Computed values

* tetragonal Sc5Pd2Bi in I4/mcm: DFT-r2SCAN C11 107 GPa, C12 63.4 GPa, C13 75.4 GPa, C33 86.5 GPa, C44 43.7 GPa, C66 18.2 GPa
* Mn2O3Br in Pnma: r2SCAN+U C11 207 GPa, C12 51.1 GPa, C13 46.2 GPa, C22 139 GPa, C23 86.8 GPa, C33 141 GPa
* La2MgCoBi in P4/mmm: r2SCAN+rVV10 C11 99.6 GPa, C12 38.9 GPa, C13 28.9 GPa, C33 124 GPa, C44 36.5 GPa, C66 30.3 GPa
* Co4InO8 in C2/m: r2SCAN+U C46 -1.6 GPa
* rhombohedral BiMgSc2O6 in R3: DFT-r2SCAN C15 5.6 GPa
* Hf4AuZnC2 in P-6m2: DFT-r2SCAN C11 284 GPa, C12 93.0 GPa, C13 83.3 GPa, C33 248 GPa, C44 59.9 GPa
* orthorhombic TaI2Cl2 in Immm: r2SCAN+rVV10 C44 12.9 GPa, C55 12.6 GPa, C66 7.9 GPa
* monoclinic Ca2Au2InGa3 in Cm: DFT-r2SCAN C11 129 GPa, C12 45.3 GPa, C13 36.0 GPa, C22 135 GPa, C23 58.9 GPa, C33 106 GPa
* tetragonal FePt12Cu3 in P4/mmm: DFT-r2SCAN C11 320 GPa, C12 206 GPa, C13 210 GPa, C33 317 GPa, C44 103 GPa, C66 101 GPa
* monoclinic Ca2TeO5 in C2/c: DFT-r2SCAN C11 162 GPa, C12 73.9 GPa, C13 103 GPa, C22 174 GPa, C23 41.6 GPa, C33 232 GPa
* TbFe3(BO3)4 in R32: r2SCAN+U C11 342 GPa, C12 188 GPa, C13 111 GPa, C33 219 GPa, C44 50.1 GPa, C14 29.2 GPa
* MgZr3 in P4/mmm: DFT-r2SCAN C11 136 GPa, C12 33.1 GPa, C13 61.3 GPa, C33 92.4 GPa, C44 59.4 GPa, C66 20.9 GPa
* monoclinic Li3Ni2SbO6 in C2/m: r2SCAN+U C11 287 GPa, C12 92.5 GPa, C13 44.3 GPa, C22 291 GPa, C23 43.9 GPa, C33 196 GPa
* monoclinic Ti5VC6 in C2/m: DFT-r2SCAN C11 542 GPa, C12 138 GPa, C13 139 GPa, C22 543 GPa, C23 140 GPa, C33 540 GPa
* triclinic C18H20Cl6N2Si2 in P-1: r2SCAN+rVV10 C24 0.3 GPa, C25 0.6 GPa, C26 1.2 GPa, C34 -2.9 GPa, C35 2.6 GPa, C36 -3.3 GPa
* δ-FeAl3Si2 in Pbcn: DFT-r2SCAN C44 77.1 GPa, C55 77.2 GPa, C66 85.9 GPa
* ScNi8P2 in C2/m: DFT-r2SCAN C11 257 GPa, C12 146 GPa, C13 181 GPa, C22 285 GPa, C23 163 GPa, C33 274 GPa
* Ni4GeSi3 in P21/m: DFT-r2SCAN C44 107 GPa, C55 135 GPa, C66 133 GPa, C15 5.4 GPa, C25 -0.5 GPa, C35 -7.2 GPa
* hexagonal tungsten sulfoselenide in P-6m2: r2SCAN+rVV10 C11 230 GPa, C12 50.1 GPa, C13 10.4 GPa, C33 48.5 GPa, C44 16.1 GPa
* hexagonal PdBi in P6_3/mmc: DFT-r2SCAN C11 126 GPa, C12 94.2 GPa, C13 80.5 GPa, C33 136 GPa, C44 40.1 GPa
* orthorhombic Ta2Ru3Rh3 in Pmmm: DFT-r2SCAN C44 208 GPa, C55 214 GPa, C66 200 GPa
* Zn3Sn2O7 in Cmc21: DFT-r2SCAN C11 271 GPa, C12 125 GPa, C13 137 GPa, C22 285 GPa, C23 127 GPa, C33 330 GPa
* monoclinic Pb2MgUO6 in P2_1/c: DFT-r2SCAN C46 4.9 GPa
* In2CrF6 in P-1: r2SCAN+U C24 0.4 GPa, C25 3.9 GPa, C26 -6.3 GPa, C34 4.2 GPa, C35 -4.3 GPa, C36 7.9 GPa
* DyCuOSe in P4/nmm: DFT-r2SCAN C11 196 GPa, C12 55.1 GPa, C13 60.8 GPa, C33 118 GPa, C44 29.0 GPa, C66 50.7 GPa
* orthorhombic HfNb4In in Cmmm: DFT-r2SCAN C11 209 GPa, C12 106 GPa, C13 83.4 GPa, C22 204 GPa, C23 106 GPa, C33 232 GPa
* monoclinic SrSn(PO4)2 in C2/m: DFT-r2SCAN C44 56.0 GPa, C55 40.9 GPa, C66 44.3 GPa, C15 -18.2 GPa, C25 -19.1 GPa, C35 -14.8 GPa
* Li2MoO3(TeO3) in P21/c: DFT-r2SCAN C44 39.6 GPa, C55 33.8 GPa, C66 33.9 GPa, C15 -6.8 GPa, C25 -0.7 GPa, C35 1.7 GPa
* Sr2Ag4ZnGa3 in P-4m2: DFT-r2SCAN C11 88.0 GPa, C12 34.4 GPa, C13 57.7 GPa, C33 75.2 GPa, C44 23.1 GPa, C66 13.5 GPa
* orthorhombic Y2PdCuAl4 in Amm2: DFT-r2SCAN C11 156 GPa, C12 91.8 GPa, C13 36.1 GPa, C22 175 GPa, C23 71.6 GPa, C33 144 GPa
* monoclinic BiCoO(PO4) in P2_1/c: r2SCAN+U C46 7.0 GPa
* tetragonal (NH4)2CuCl4·2H2O in P4_2/mnm: r2SCAN+rVV10 C11 36.0 GPa, C12 20.1 GPa, C13 18.9 GPa, C33 52.1 GPa, C44 12.8 GPa, C66 15.2 GPa